Compound	Space group	Case	Functional	Remark	Electron band mass [m_0]	observed
GaAlB2N4	Cm, no. 8	-	PBE+D3	-	0.70	-
HfSi2O6	C222, no. 21	-	mBJ	-	5.33	-
BaSrZr2O6	Pmm2, no. 25	-	PBEsol	-	0.57	-
B4SbP3	P-43m, no. 215	(110)-plane biaxial strain: +1%	GFN1-xTB (tight binding)	-	0.54	-
24R-SiC	R3m, no. 160	(0001)-plane biaxial strain: +1%	LDA	-	0.42	unstrained SiC (phase not stated): electron mass = 0.6 m_e (mean value)
ZrCl4	P2/c, no. 13	-	vdW-DF-cx	doubtful	3.06	-
Ga8TeSe7	P3m1, no. 156	-	PBEsol+D3	-	0.09	-
AlBP2	P3m1, no. 156	(0001)-plane biaxial strain: +2%	SCAN	-	0.40	-
SnGe7Se8	Cm, no. 8	-	rev-vdW-DF2	-	0.23	-
AlB5N6	Amm2, no. 38	-	GFN1-xTB (tight binding)	doubtful: it relaxed to a cell whose proportions differ from the given one's by over 8%	1.28	-
BaSr2Zr3O9	P4/mmm, no. 123	-	PBEsol	-	0.49	-
Zn4GeSiO8	I-4, no. 82	-	PBE	-	0.29	-
Cs2CdSe2O6	R-3m, no. 166	(10-10)-plane biaxial strain: +1.5%	MS2	-	0.66	-
β-Zn2V2O7	-	(010)-plane biaxial strain: +3%, cell clamped out of plane	AM05+U	-	1.32	-
HfZr3O8	P-4m2, no. 115	(001)-plane biaxial strain: +3%, cell clamped out of plane	PBEsol	-	0.78	-
YAlBN3	P3m1, no. 156	-	LDA	-	0.32	-
cubic HfO2	-	-	PBEsol	-	0.81	-
Ge4Si	Imma, no. 74	(001)-plane biaxial strain: -1.5%	PBEsol	doubtful: the gap is so narrow that the bands may be inverted	0.11	-
AgCuS	Pnma, no. 62	+1.5% strain applied along the [010] axis	WC	doubtful	0.49	-
Pb2TiSiO6	P4/mmm, no. 123	-	vdW-DF-C09	doubtful	0.60	-
pyrophanite (MnTiO3)	-	same cell size and shape as ZnTiO3	PBEsol	-	1.77	-
TiSn2SiO8	P-1, no. 2	-	LDA+U	doubtful	1.19	-
Pb3Ti2SnO9	P4/mmm	-	optB88-vdW	-	0.73	-
GaAlSb2	P-4m2	-	PBE	doubtful	0.03	-
Ga4TeSe2S	R3m, no. 160	-0.75% strain applied along the [11-20] axis	PBE+D3(BJ)	-	0.12	-
Sc2ZnSiO6	P21/c	+2.25% shear strain between [100] and [010]	PBEsol	-	2.11	-
Ge3SiO8	P2/m, no. 10	-	optB86b-vdW	-	0.31	-
MgCdSn2O4	Pm, no. 6	-	LDA	-	0.42	-
GaNbO4	C2/m, no. 12	-	SCAN	-	1.74	-
AlGa3O6	R3	+2% biaxial strain in the (0001) plane	PBE	-	0.24	-
YSc2GaN4	Cm, no. 8	pressurized to 16 GPa	GLLB-SC	-	0.36	-
LiInO2	R-3m, no. 166	-	PBEsol	-	0.32	-